Simulation summary

fourth transition state in the aqueous oxidation of the Ge-Si bond of Ge(SiH3)(OH)2-SiH3 (a cluster model of SiGe) by H2O2, no further explicit waters, etchant at 1 mol/L, multistep oxidation; at this point: Ge-O forms, O-O breaks and H transfer; ωB97M-V/SMD//B3LYP-D4; intrinsic atomic orbital charge on the central Ge 0.46 e; intrinsic atomic orbital charge on the leaving Si 1.03 e; Ge-O Wiberg bond order (forming bond) 0.39
INT-2 in the H$_{2}$SO$_{5}$-driven aqueous oxidation of the Ge-Si bond of GeH(OH)$_{2}$-SiH$_{3}$ representing SiGe, 3 further explicit waters, etchant at 1 mol/L, its parts already together, multistep oxidation; at this point: with the bond broken and nothing in its place; ωB97M-V/SMD//B3LYP-D4; intrinsic atomic orbital charge on the central Ge 0.54 e; intrinsic atomic orbital charge on the leaving Si 1.00 e